First-principles data

Nb2S8VW [Pmm2], Va_Nb (q = 0) (site 2 of 2), 24-atom simulation cell by HLE17 (remark: doubtful: the cell, or its vacuum, may be too small for this result) -> spin polarization near the Fermi level -19.40 %
HfN3VZr [Imm2], (010) face, 8.9 Å thick by hybrid DFT (HSE06) (remark: doubtful) -> spin polarization near the Fermi level -61.40 %
La2Fe2GeSi [P4mm], neutral Fe-on-Ge antisite, 24-atom cell by hybrid DFT (HSE06) -> spin polarization near the Fermi level -42.54 %, maximum local spin moment 3.112 μ_B
BrEu2P [R-3m], (10-10) face, 6.1 Å thick by DFT (r2SCAN) -> spin polarization near the Fermi level 100 %, maximum local spin moment 6.579 μ_B
CoRh [I41/amd], (110) face, 5.1 Å thick by DFT-PBEsol (remark: doubtful) -> spin polarization near the Fermi level -11.20 %
Co2Ni4PdPt5 [Imm2] by DFT (r2SCAN) -> spin polarization near the Fermi level -62.05 %, maximum local spin moment 2.205 μ_B
Ti6Bi2N, (0001) film, about 14 Å thick (on the ordered crystal's own axes), with Sb for the outermost Bi by DFT (r2SCAN) -> spin polarization near the Fermi level 7.39 %, maximum local spin moment 0.902 μ_B
BrClCo2Te2 [Pmm2], v_Te (q = 0) (site 2 of 2), 24-atom simulation cell by rVV10 -> spin polarization near the Fermi level -25.67 %, net spin magnetisation per cell 4.511 μ_B, maximum local spin moment 1.534 μ_B
double perovskite Ba2EuNbO6 [I4/m] by MS-PBEl -> spin polarization near the Fermi level 100 %, maximum local spin moment 5.997 μ_B
NaCl-type STm, (001) face, 5.5 Å thick by DFT (r2SCAN) -> spin polarization near the Fermi level -88.34 %, maximum local spin moment 1.345 μ_B
Mn3Ti2W [P4/mmm] by optB86b-vdW -> spin polarization near the Fermi level -14.88 %, maximum local spin moment 0.439 μ_B
Co3Zn [P4/mmm], (110) face, 3.6 Å thick by DFT (r2SCAN) (remark: doubtful) -> spin polarization near the Fermi level -58.41 %
W2V2S7Se [P3m1], neutral V vacancy (next to 6 S), 36-atom cell by DFT-PBEsol (remark: doubtful) -> spin polarization near the Fermi level -3.87 %, net spin magnetisation per cell 2.431 μ_B
S8V5 [C2/m], In_V (site 3 of 3), 1/10 substitution by DFT (r2SCAN) -> spin polarization near the Fermi level 97.15 %, net spin magnetisation per cell 16 μ_B, maximum local spin moment 1.912 μ_B
Ba3Hf2O9V [P-3m1], neutral antisite vanadium on the Hf sublattice, 30-atom simulation cell by DFT-PBEsol -> spin polarization near the Fermi level 80.08 %, net spin magnetisation per cell 3 μ_B, maximum local spin moment 0.913 μ_B
Cu4Ni4Pd [I4/mmm], (001) face, 7.1 Å thick by hybrid DFT (HSE06) (remark: doubtful) -> spin polarization near the Fermi level 1.73 %